Simulation summary

1. (010)-oriented HfCrSi surface (Pnma), 5.1 Å thick: DFT-r2SCAN (remark: doubtful) surface energy 2.20 J/m²
2. (10-10)-oriented Ti3Cu4Ge2 surface (P-62m), 10.6 Å thick: MACE-MPA-0 (machine-learned potential) surface energy 1.84 J/m²
3. (001)-oriented Nb3Al2C surface (P4132), 7.1 Å thick: MACE-MPA-0 (machine-learned potential) surface energy 2.28 J/m²
4. (010)-oriented CaP4 surface (P21/c), 7.7 Å thick: r2SCAN+D3(BJ)-ATM surface energy 0.96 J/m²
5. (10-10)-oriented Mg3PdAl3Ge2 surface (P-62m), 5.8 Å thick: DFT-r2SCAN surface energy 1.03 J/m²
6. (010)-oriented Hg2Zn3S4Se surface (Cm), 7.9 Å thick: DFT-r2SCAN surface energy 0.35 J/m²
7. (001)-oriented SrMoO4 surface (P21/c), 3.5 Å thick: PET-OMAD-S (machine-learned potential) surface energy 0.34 J/m²
8. RuCoCuAl (F-43m), (110) surface, 4.1 Å film: MACE-MPA-0 (machine-learned potential) surface energy 1.76 J/m²
9. beta-PtO2 (Pnnm), (110) surface, 12.7 Å film: BLYP (remark: doubtful: it includes the strain energy of another functional's geometry) surface energy 0.96 J/m²
10. (010)-oriented SrAu2SiSe4 surface (I222), 19.3 Å thick: vdW-DF2 (remark: doubtful: it includes the strain energy of another functional's geometry) surface energy 0.40 J/m²
11. (100)-oriented PdNi4 surface (C2/m), 10.8 Å thick: rMS-RPBEl (remark: doubtful: it includes the strain energy of another functional's geometry) surface energy 1.96 J/m²
12. (101)-oriented Rh4Pt5Zn surface (P4/mmm), 8.1 Å thick: DFT-r2SCAN (remark: doubtful: it includes the strain energy of another functional's geometry) surface energy 2.15 J/m²